First-principles data

Interstitial copper (Cu_i) in CuAl (C2/m) (beta = 125°) was studied in r2SCAN meta-GGA (remark: not checked against measurements), where its migration volume (along b) equals 3.2 Å³, its Vineyard attempt frequency (along b) equals 3.8 THz and its magnitude of the saddle's imaginary frequency (along b) equals 2.1 THz.
Si vacancy in VSi2 (P6222) was studied in r2SCAN meta-GGA (remark: not checked against measurements), where its migration volume (in the basal plane) equals 2.1 Å³, its Vineyard attempt frequency (in the basal plane) equals 5.1 THz and its magnitude of the saddle's imaginary frequency (in the basal plane) equals 2.9 THz.
Ru vacancy in Ru2Si (Pnma) was studied in r2SCAN meta-GGA (remark: not checked against measurements), where its migration volume (along a) equals 3.5 Å³, its Vineyard attempt frequency (along a) equals 3.2 THz and its magnitude of the saddle's imaginary frequency (along a) equals 3.7 THz.
Interstitial aluminum (Al_i) in titanium trialuminide (I4/mmm) (D0_22 structure) was studied in r2SCAN meta-GGA (remark: not checked against measurements), where its migration volume (in the basal plane) equals 3.2 Å³, its Vineyard attempt frequency (in the basal plane) equals 3.9 THz and its magnitude of the saddle's imaginary frequency (in the basal plane) equals 3.8 THz.
Within r2SCAN meta-GGA, interstitial aluminum (Al_i) in Ni5Al3 (Cmmm) (a < b setting) (remark: not checked against measurements; its lowest form is Al on Ni's site plus Ni interstitial; a lower path may exist) is found to have a migration volume (along a) of 2.2 Å³, a Vineyard attempt frequency (along a) of 61 THz and a magnitude of the saddle's imaginary frequency (along a) of 2.3 THz.
V_IrV_Si in iridium monosilicide (Pnma) was studied in r2SCAN meta-GGA (remark: not checked against measurements; the perfect crystal would probably distort at 0 K; a lower path may exist; the crystal distorts easily, so it may depend on the cell), where its migration volume (along a) equals -4.1 Å³, its Vineyard attempt frequency (along a) equals 58 THz and its magnitude of the saddle's imaginary frequency (along a) equals 3.9 THz.
Within r2SCAN meta-GGA, W_Si-V_Si pair in pentatungsten trisilicide (I4/mcm) (remark: not checked against measurements; a lower path may exist) is found to have a migration volume (in the basal plane) of 12.4 Å³, a Vineyard attempt frequency (in the basal plane) of 5.5 THz and a magnitude of the saddle's imaginary frequency (in the basal plane) of 6.6 THz.
Within r2SCAN meta-GGA, interstitial copper (Cu_i) in Cu3Al (Pmmn) (a < b setting) (remark: not checked against measurements) is found to have a migration volume (along a) of 0.1 Å³, a Vineyard attempt frequency (along a) of 1.4 THz and a magnitude of the saddle's imaginary frequency (along a) of 1.1 THz.
Within r2SCAN meta-GGA, a missing tantalum atom (VTa) in ditantalum silicide (I4/mcm) (remark: not checked against measurements) is found to have a migration volume (in the basal plane) of 3.3 Å³, a Vineyard attempt frequency (in the basal plane) of 5.4 THz and a magnitude of the saddle's imaginary frequency (in the basal plane) of 2.4 THz.
Ru vacancy in RuSi (Pm-3m) was studied in r2SCAN meta-GGA (remark: not checked against measurements), where its migration volume equals 8.0 Å³, its Vineyard attempt frequency equals 1100 THz and its magnitude of the saddle's imaginary frequency equals 5.9 THz.
Within r2SCAN meta-GGA, a missing calcium atom (VCa) in calcium monosilicide (Cmcm) (remark: not checked against measurements; uses lower magnetic states in which it wasn't relaxed) is found to have a migration volume (along b) of 5.3 Å³, a Vineyard attempt frequency (along b) of 10 THz and a magnitude of the saddle's imaginary frequency (along b) of 3.1 THz.
A missing gold atom (VAu) in AuAl (P21/m) (beta = 92°) was studied in r2SCAN meta-GGA (remark: not checked against measurements; a lower path may exist; the path runs obliquely to this direction), where its migration volume (across (001)) equals 5.1 Å³, its Vineyard attempt frequency (across (001)) equals 16 THz and its magnitude of the saddle's imaginary frequency (across (001)) equals 1.6 THz.
Within r2SCAN meta-GGA, interstitial lutetium (Lu_i) in Al2Lu (Fd-3m) (remark: not checked against measurements; its lowest form is Lu on Al's site plus Al interstitial; a lower path may exist) is found to have a migration volume of -6.1 Å³, a Vineyard attempt frequency of 5.1 THz and a magnitude of the saddle's imaginary frequency of 0.8 THz.
Within r2SCAN meta-GGA, Rh_Si-V_Si pair in Rh2Si (Pnma) (remark: not checked against measurements; a lower path may exist) is found to have a migration volume (along c) of 8.1 Å³, a Vineyard attempt frequency (along c) of 6.6 THz and a magnitude of the saddle's imaginary frequency (along c) of 5.7 THz.
A missing tantalum atom (VTa) in tantalum disilicide (P6222) was studied in r2SCAN meta-GGA (remark: not checked against measurements; a lower path may exist), where its migration volume (along c) equals 8.1 Å³, its Vineyard attempt frequency (along c) equals 680 THz and its magnitude of the saddle's imaginary frequency (along c) equals 3.0 THz.
Interstitial Si in ZrSi (Cmcm) was studied in r2SCAN meta-GGA (remark: not checked against measurements; a lower path may exist), where its migration volume (along b) equals 5.8 Å³, its Vineyard attempt frequency (along b) equals 64 THz and its magnitude of the saddle's imaginary frequency (along b) equals 1.8 THz.
Within r2SCAN meta-GGA, Al on Cu's site paired with one Cu vacancy in CuAl2 (I4/mcm) (remark: not checked against measurements) is found to have a migration volume (in the basal plane) of 6.1 Å³, a Vineyard attempt frequency (in the basal plane) of 7.8 THz and a magnitude of the saddle's imaginary frequency (in the basal plane) of 2.1 THz.
Interstitial aluminum (Al_i) in tantalum trialuminide (I4/mmm) (D0_22 structure) was studied in r2SCAN meta-GGA (remark: not checked against measurements), where its migration volume (in the basal plane) equals 3.4 Å³, its Vineyard attempt frequency (in the basal plane) equals 3.2 THz and its magnitude of the saddle's imaginary frequency (in the basal plane) equals 3.8 THz.
Within r2SCAN meta-GGA, Ni_Al-V_Al pair in Al3Ni (Pnma) (remark: not checked against measurements; its lowest form is Ni vacancy plus 2 × Ni on Al's site; a lower path may exist) is found to have a migration volume (along b) of 5.7 Å³, a Vineyard attempt frequency (along b) of 9.8 THz and a magnitude of the saddle's imaginary frequency (along b) of 3.4 THz.
Within r2SCAN meta-GGA, interstitial Si in TiSi2 (Cmcm) (remark: not checked against measurements) is found to have a migration volume (along a) of 3.5 Å³, a Vineyard attempt frequency (along a) of 4.0 THz and a magnitude of the saddle's imaginary frequency (along a) of 3.9 THz.
A missing palladium atom (VPd) in Pd2Al3 (P-3m1) was studied in r2SCAN meta-GGA (remark: not checked against measurements; a lower path may exist), where its migration volume (along c) equals 8.1 Å³, its Vineyard attempt frequency (along c) equals 8.0 THz and its magnitude of the saddle's imaginary frequency (along c) equals 3.6 THz.
Al_Pd-V_Pd pair in PdAl (P213) was studied in r2SCAN meta-GGA (remark: not checked against measurements), where its migration volume equals 5.9 Å³, its Vineyard attempt frequency equals 13 THz and its magnitude of the saddle's imaginary frequency equals 2.6 THz.
Al_Zr-V_Zr pair in ZrAl (Cmcm) was studied in r2SCAN meta-GGA (remark: not checked against measurements; its lowest form is Al vacancy plus 2 × Al on Zr's site; uses lower magnetic states in which it wasn't relaxed), where its migration volume (along c) equals 7.1 Å³, its Vineyard attempt frequency (along c) equals 3.6 THz and its magnitude of the saddle's imaginary frequency (along c) equals 2.1 THz.
Within r2SCAN meta-GGA, V_NbV_Si in niobium disilicide (P6222) (remark: not checked against measurements; a lower path may exist) is found to have a migration volume (along c) of -2.7 Å³, a Vineyard attempt frequency (along c) of 290 THz and a magnitude of the saddle's imaginary frequency (along c) of 3.4 THz.